Calculated properties

formula & system & method & remark & net Ru growth per cycle at 100 °C [atoms/nm²] & net Ru growth per cycle at 200 °C [atoms/nm²] \\
\hline
thermal Ru ALD on Ru(0001) with Ru(hfac)2(CO)₂ as the precursor and (CH₃)₂NNH₂ as the co-reactant & doses: 10 Pa for 2 s then 100 Pa for 10 s, with 5 s purges, hfac: hexafluoroacetylacetonate & a mean-field microkinetic model on RPBE//rev-vdW-DF2 (worse than guessing on published processes) & this model missed its lab check; the model has no sink for the precursor's carbon, so any that stays limits growth; no growth of Ru, with solid C favoured; that may be false, as this functional puts deposition too far uphill & 0.00 & 0.00 \\